We ran HLE17 on Rb3K3Cd6AsP5 (P31m) and found that its hole mass (harmonic mean over directions) is 0.142 m_e.
When Sc substituting for Ta in TiTaV2Ge2 (P4mm) (1 in 4) is calculated with MS-B86bl (remark: doubtful: it includes the strain energy of another functional's geometry), the substitution energy is -0.60 eV.
We ran DFT (r2SCAN) on Ag4TeSeS4 (Cm) and found that its density of states within about 0.4 eV of the Fermi level is 0.453 states/eV per atom.
When La_Ba in Ba2Pd3AuIn4 (C222) (1 in 6) is calculated with MS-PBEl (remark: doubtful: it includes the strain energy of another functional's geometry), the substitution energy is -0.33 eV.
When a (100)-oriented surface of CaCo2SiP (I4mm) (3.8 Å film) is calculated with DFT (PBEsol), the density of states within about 0.2 eV of the Fermi level is 0.789 states/eV per atom.
When ScHf2Zr3N6 (C2/m) is calculated with PET-OMAD-S (machine-learned potential), the bulk modulus is 246 GPa.
When a (001)-oriented surface of ScRu4Sn6 (I-42m) (14.6 Å film) is calculated with DFT (PBEsol), the surface energy is 1.62 J/m².
We ran PBEsol+DMFT on Ba3RuO5 (Immm) and found that its calculated band gap is 0.00 eV.
When Sb substituting for S in demicheleite-(Cl) (BiSCl) (Pnma) (12.5% Sb) is calculated with r2SCAN+D3(BJ), the net spin moment of the cell is 0.998 μB and the largest spin moment on one atom is 0.199 μB.
We ran DFT (LDA) on Ta3W2Mo3 (Immm) (remark: doubtful: it includes the strain energy of another functional's geometry) and found that its formation energy is -0.16 eV per atom.
When N_C^× in KNiAu3C6N6 (P312) (34-atom cell) is calculated with DD-r2SCANH (remark: doubtful), the calculated widest gap near the Fermi level is 2.021 eV.
When a neutral H interstitial in MgCd2ZnSe4 (Pm) (32-atom cell) is calculated with hybrid DFT (HSE06), the calculated widest gap near the Fermi level is 1.091 eV, the calculated gap between filled and empty levels is 0.616 eV, the net spin moment of the cell is 1 μB and the largest spin moment on one atom is 0.155 μB.
When a 2D sheet of Ni5AlSe2 (I4/mmm) (3 layers) is calculated with HSE06+D3(BJ), the calculated band gap is 0.00 eV.
We ran DFT (PBEsol) on a (001)-oriented surface of NP-LaPdSn (4.0 Å film) and found that its surface energy is 1.16 J/m².
We ran HISS on Ga3Al20InSb24 (P31m) and found that its calculated widest gap near the Fermi level is 1.423 eV and its calculated gap between filled and empty levels is 1.423 eV.
We ran TASK on a sheet of ScSCl (Pmmn) (2 layers) and found that its electron affinity is 4.19 eV.
We ran vdW-DF3-opt2 on a (001)-oriented surface of Mo5Al3 (I4/mcm) (11.1 Å film) and found that its calculated band gap is 0.00 eV.
When a neutral Ge-on-Te antisite (next to 1 Ag, 2 Ge and 3 La) in LaAgGeTe3 (P21/m) (24-atom cell, from the pure elements) is calculated with r2SCAN+SOC (remark: doubtful: it includes the strain energy of another functional's geometry), the formation energy is 2.44 eV.
When Ni_Ag (site 3 of 4) in Ag2Cu3In (P3m1) (1 in 16) is calculated with DFT (r2SCAN), the density of states within about 0.4 eV of the Fermi level is 0.316 states/eV per atom.
When Zr6GaBi2 (P-62m) is calculated with DFT (LDA) (remark: doubtful: it includes the strain energy of another functional's geometry), the formation energy is -0.50 eV per atom.
We ran GAM on the (001) surface of Mg4CuIn (C2/c) (9.9 Å film) and found that its work function is 3.46 eV.
We ran DFT (PBEsol) on Au_Pd (next to 8 Pd, 1 Ru and 5 Ti) in Ti3RuPd4 (P4/mmm) (1 in 16) and found that its density of states within about 0.4 eV of the Fermi level is 0.562 states/eV per atom.
When V2W (P-3m1) is calculated with r2SCAN+D3(BJ), the density of states within about 0.2 eV of the Fermi level is 1.171 states/eV per atom and the mean Fermi velocity is 3.479 10⁵ m/s.
When C substituting for N in CaLa2SnN (P2/m) (1 in 6) is calculated with MACE-MPA-0 (machine-learned potential), the substitution energy is 2.52 eV.
We ran DFT (PBEsol) on a (010)-oriented surface of CdHgSeTe (Pmc21) (7.7 Å film) and found that its ionization energy is 5.01 eV.
When a (100)-oriented surface of V4Ru4Ir5 (I4/m) (4.8 Å film) is calculated with DFT (PBEsol), the work function is 4.59 eV.
When Ca6NbO8 (Fm-3m) is calculated with TM, the density of states within about 0.4 eV of the Fermi level is 0.387 states/eV per atom.
When V_Cu^× in CuIn4 (C2/m) (30-atom cell, In-rich) is calculated with DFT (r2SCAN), the formation energy is 0.33 eV.
We ran hybrid DFT (HSE06) on a (110)-oriented surface of Hf5Ru4Ni (P4/mmm) (6.8 Å film) and found that its calculated band gap is 0.00 eV.
When Te_S (6-fold site) in Nb3S4 (P63/m) (1 in 16) is calculated with GFN1-xTB (tight binding), the density of states within about 0.4 eV of the Fermi level is 1.062 states/eV per atom.
When BeHg4Se3TeS (C2) is calculated with DFT (PBEsol), the volume is 26.4 Å³ per atom.
When Si substituting for As (4-fold site) in LaCoNiAs2 (Cmme) (1 in 12) is calculated with hybrid DFT (HSE06), the substitution energy is 0.42 eV.